DFT results

Cu2HgSnTe2Se2 (C2), electrons
functional: r2SCAN + spin-orbit coupling
remark: The undoped crystal's own electrons and holes change the coefficient by 10 μV/K or more up to 10¹⁹ per cm³ at 300 K, up to 10¹⁹ at 600 K and up to 10²⁰ at 900 K, and the second set's often at heavier doping and lower temperature too. Those values hang on the overlap, and on giving electrons and holes the same relaxation time. r2SCAN can close a real gap. HSE06 gives these bands a gap of 0.27 eV
maximum power factor per unit relaxation time (PF/τ) at 300 K: 3.7 ×10¹⁰ W/(m K² s)
maximum power factor per unit relaxation time (PF/τ) at 600 K: 11 ×10¹⁰ W/(m K² s)
maximum power factor per unit relaxation time (PF/τ) at 900 K: 19 ×10¹⁰ W/(m K² s)

SrZnSn (P63/mmc), holes
functional: HSE06 + spin-orbit coupling
maximum power factor per unit relaxation time (PF/τ) at 300 K: 2.1 ×10¹⁰ W/(m K² s)
maximum power factor per unit relaxation time (PF/τ) at 600 K: 7.4 ×10¹⁰ W/(m K² s)
maximum power factor per unit relaxation time (PF/τ) at 900 K: 14 ×10¹⁰ W/(m K² s)

Sc2Mo3Si4 (Pnma), electrons
functional: r2SCAN + spin-orbit coupling
remark: The undoped crystal's own electrons and holes change the coefficient by 10 μV/K or more up to 10²¹ per cm³ at 300 K, up to 10²¹ at 600 K and up to 10²¹ at 900 K, and the second set's often at heavier doping and lower temperature too. Those values, of which some even have their sign reversed, hang on the overlap, and on giving electrons and holes the same relaxation time. HSE06 gives these bands no gap
maximum power factor per unit relaxation time (PF/τ) at 300 K: 7.0 ×10¹⁰ W/(m K² s)
maximum power factor per unit relaxation time (PF/τ) at 600 K: 7.1 ×10¹⁰ W/(m K² s)
maximum power factor per unit relaxation time (PF/τ) at 900 K: 5.5 ×10¹⁰ W/(m K² s)

beta-Si₂Sr (I4₁/amd, #141), electrons in the conduction band
functional: r2SCAN + spin-orbit coupling
remark: The undoped crystal's own electrons and holes change the coefficient by 10 μV/K or more up to 10²¹ per cm³ at 300 K, up to 10²¹ at 600 K and up to 10²¹ at 900 K, and the second set's often at heavier doping and lower temperature too. Those values hang on the overlap, and on giving electrons and holes the same relaxation time. r2SCAN can close a real gap. HSE06 gives these bands no gap
maximum power factor per unit relaxation time (PF/τ) at 300 K: 0.29 ×10¹⁰ W/(m K² s)
maximum power factor per unit relaxation time (PF/τ) at 600 K: 0.32 ×10¹⁰ W/(m K² s)
maximum power factor per unit relaxation time (PF/τ) at 900 K: 0.43 ×10¹⁰ W/(m K² s)

O₈SnSr₆ (Fm3̄m, #225), electrons in the conduction band
functional: HSE06 + spin-orbit coupling
maximum power factor per unit relaxation time (PF/τ) at 300 K: 2.6 ×10¹⁰ W/(m K² s)
maximum power factor per unit relaxation time (PF/τ) at 600 K: 7.3 ×10¹⁰ W/(m K² s)
maximum power factor per unit relaxation time (PF/τ) at 900 K: 13 ×10¹⁰ W/(m K² s)

Ag₂BaGeS₄ (I4̄2m, #121), free holes
functional: r2SCAN + spin-orbit coupling
maximum power factor per unit relaxation time (PF/τ) at 300 K: 5.5 ×10¹⁰ W/(m K² s)
maximum power factor per unit relaxation time (PF/τ) at 600 K: 15 ×10¹⁰ W/(m K² s)
maximum power factor per unit relaxation time (PF/τ) at 900 K: 26 ×10¹⁰ W/(m K² s)

As₂BaHfO₈ (C2/m, #12), electrons in the conduction band
functional: HSE06 + spin-orbit coupling
maximum power factor per unit relaxation time (PF/τ) at 300 K: 8.7 ×10¹⁰ W/(m K² s)
maximum power factor per unit relaxation time (PF/τ) at 600 K: 21 ×10¹⁰ W/(m K² s)
maximum power factor per unit relaxation time (PF/τ) at 900 K: 33 ×10¹⁰ W/(m K² s)

Ag₂GaInO₄ (P3̄m1, #164), free holes
functional: HSE06 + spin-orbit coupling
maximum power factor per unit relaxation time (PF/τ) at 300 K: 48 ×10¹⁰ W/(m K² s)
maximum power factor per unit relaxation time (PF/τ) at 600 K: 80 ×10¹⁰ W/(m K² s)
maximum power factor per unit relaxation time (PF/τ) at 900 K: 100 ×10¹⁰ W/(m K² s)

AuKO₈S₂ (C2/c, #15), electrons in the conduction band
functional: r2SCAN + spin-orbit coupling
remark: The electrons are so heavy that they may hop rather than move in bands, which the calculation assumes
maximum power factor per unit relaxation time (PF/τ) at 300 K: 12 ×10¹⁰ W/(m K² s)
maximum power factor per unit relaxation time (PF/τ) at 600 K: 14 ×10¹⁰ W/(m K² s)
maximum power factor per unit relaxation time (PF/τ) at 900 K: 14 ×10¹⁰ W/(m K² s)

Na3As-type Rb₃Sb, electrons in the conduction band
functional: HSE06 + spin-orbit coupling
maximum power factor per unit relaxation time (PF/τ) at 300 K: 1.6 ×10¹⁰ W/(m K² s)
maximum power factor per unit relaxation time (PF/τ) at 600 K: 4.3 ×10¹⁰ W/(m K² s)
maximum power factor per unit relaxation time (PF/τ) at 900 K: 8.0 ×10¹⁰ W/(m K² s)

HoNbO₄ (C2/c, #15), electrons in the conduction band
functional: HSE06
maximum power factor per unit relaxation time (PF/τ) at 300 K: 17 ×10¹⁰ W/(m K² s)
maximum power factor per unit relaxation time (PF/τ) at 600 K: 37 ×10¹⁰ W/(m K² s)
maximum power factor per unit relaxation time (PF/τ) at 900 K: 44 ×10¹⁰ W/(m K² s)

Ca₂FN (Fd3̄m, #227), electrons in the conduction band
functional: r2SCAN + spin-orbit coupling
maximum power factor per unit relaxation time (PF/τ) for Seebeck magnitudes ≥ 100 μV/K at 600 K: 7.7 ×10¹⁰ W/(m K² s)
maximum power factor per unit relaxation time (PF/τ) for Seebeck magnitudes ≥ 100 μV/K at 900 K: 20 ×10¹⁰ W/(m K² s)